Simulation summary

Crystal & System & Theory & Remark & Result \\
\hline
amorphous InGaZnO_x (In/Ga/Zn molar ratio 2/1/1) & O atom (neighbours Ga at 1.87 Å (which has 4 O), Ga at 1.88 Å (4 O), Zn at 2.06 Å (4 O), In at 2.35 Å (6 O); 3.94 Å from the defect) at an O vacancy holding one H (charge +1; as H on metal; the missing O was bonded to 1 In and 2 Ga; nearest metals Ga at 1.7 Å, Ga at 2.2 Å, In at 2.3 Å, In at 3.0 Å and Zn at 3.4 Å) & DFT-r2SCAN & not checked against measurements; a learned potential made the glass; without the cell's charged background, about 0.2 eV higher per unit of positive charge; with the core hole its sign may differ & O 1s binding energy shift without final-state effects, relative to the O average in the defect-free film 0.43 eV; initial-state chemical shift of the O 1s XPS binding energy from the same atom's defect-free value 0.38 eV \\
amorphous InGaO_x (In/Ga = 1/5) & O atom (bonded to 1 In and 2 Ga; 3.69 Å from the defect) at an O vacancy holding one H (charge -1; as H on metal; the missing O was bonded to 1 In and 2 Ga; nearest metals Ga at 1.8 Å, In at 2.1 Å, Ga at 2.1 Å, Ga at 3.4 Å and Ga at 3.6 Å) & DFT-r2SCAN & not checked against measurements; a learned potential made the glass; metals trap two of the electrons, and in HSE06 such forms are almost never as stable as charge +1; without the cell's charged background, about 0.2 eV higher per unit of positive charge; with the core hole its sign may differ & O 1s binding energy shift without final-state effects, relative to the O average in the defect-free film -0.49 eV; initial-state chemical shift of the O 1s XPS binding energy from the same atom's defect-free value -0.03 eV \\
amorphous GaZnO_x (Ga/Zn = 1/5) & O atom (bonded to 1 Ga and 2 Zn; 2.93 Å from the defect) at an O vacancy (charge 0; the missing O was bonded to 1 Ga and 3 Zn; nearest metals Ga at 1.4 Å, Zn at 1.7 Å, Zn at 2.0 Å, Zn at 2.3 Å and Zn at 3.4 Å) & DFT-r2SCAN & not checked against measurements; a learned potential made the glass; with the core hole its sign may differ & O 1s binding energy shift without final-state effects, relative to the O average in the defect-free film -0.45 eV; initial-state chemical shift of the O 1s XPS binding energy from the same atom's defect-free value 0.05 eV \\
amorphous InGaZnO_x (In/Ga/Zn molar ratio 4/1/1) & O atom (bonded to 2 In, 1 Ga and 1 Zn; 2.83 Å from the defect) at an O vacancy holding one H (charge +1; as H on metal; the missing O was bonded to 3 In; nearest metals In at 2.1 Å, In at 2.2 Å, In at 2.9 Å, In at 3.7 Å and In at 3.7 Å) & DFT-r2SCAN & not checked against measurements; a learned potential made the glass; without the cell's charged background, about 0.2 eV higher per unit of positive charge; with the core hole its sign may differ & O 1s binding energy shift without final-state effects, relative to the O average in the defect-free film -0.21 eV; initial-state chemical shift of the O 1s XPS binding energy from the same atom's defect-free value -0.13 eV \\
amorphous InGaZnO_x (In/Ga/Zn molar ratio 5/1/6) & O atom (neighbours Ga at 1.82 Å (which has 4 O), In at 2.07 Å (5 O), In at 2.13 Å (5 O); 3.49 Å from the defect) at an O vacancy holding one H (charge +1; as H on metal; the missing O was bonded to 2 In and 2 Zn; nearest metals Zn at 1.7 Å, In at 2.0 Å, In at 2.6 Å, Zn at 2.8 Å and Zn at 3.0 Å) & DFT-r2SCAN & not checked against measurements; a learned potential made the glass; without the cell's charged background, about 0.2 eV higher per unit of positive charge; with the core hole its sign may differ & O 1s binding energy shift without final-state effects, relative to the O average in the defect-free film 0.13 eV; initial-state chemical shift of the O 1s XPS binding energy from the same atom's defect-free value -0.80 eV \\
amorphous GaZnO_x (Ga/Zn = 5/1) & O atom (bonded to 3 Ga; 3.04 Å from the defect) at an O vacancy holding one H (charge -1; as H on metal; the missing O was bonded to 3 Ga and 1 Zn; nearest metals Ga at 1.6 Å, Ga at 1.7 Å, Ga at 2.3 Å, Zn at 2.6 Å and Ga at 3.4 Å) & DFT-r2SCAN & not checked against measurements; a learned potential made the glass; metals trap two of the electrons; without the cell's charged background, about 0.2 eV higher per unit of positive charge; with the core hole its sign may differ & O 1s binding energy shift without final-state effects, relative to the O average in the defect-free film -0.13 eV; initial-state chemical shift of the O 1s XPS binding energy from the same atom's defect-free value -0.32 eV \\
amorphous In-Ga oxide (In:Ga = 1:1) & O atom (bonded to 3 Ga; 3.08 Å from the defect) at interstitial H (charge -1; as H on metal; nearest metals In at 1.8 Å, In at 2.1 Å, In at 3.1 Å, Ga at 3.3 Å and Ga at 3.3 Å) & DFT-r2SCAN & not checked against measurements; a learned potential made the glass; usually not the lowest form at this charge; includes a lasting rearrangement of the glass; without the cell's charged background, about 0.2 eV higher per unit of positive charge; with the core hole its sign may differ & O 1s binding energy shift without final-state effects, relative to the O average in the defect-free film 0.45 eV; initial-state chemical shift of the O 1s XPS binding energy from the same atom's defect-free value 0.06 eV \\
low-density a-InGaZnO$_{4}$ model with ρ = 4.75 g·cm⁻³ & O vacancy holding one H (charge +1) & DFT-r2SCAN & not checked against measurements; a learned potential made the glass; without the cell's charged background, about 0.2 eV higher per unit of positive charge; with the core hole its sign may differ; some sites include a lasting rearrangement of the glass & site-averaged initial-state chemical shift of the O 1s binding energy (mean for neighbouring O atoms up to 4 Å from the defect, relative to their own defect-free values, 24 defect sites) 0.17 eV; initial-state chemical shift of the O 1s binding energy (average for neighbouring O atoms up to 4 Å from the defect, relative to their own defect-free values, lower end of the range over 24 sites) -0.10 eV; initial-state O 1s binding energy shift (averaged over O atoms within 4 Å of the defect, relative to the same atoms in the defect-free structure, maximum of 24 sites) 0.38 eV \\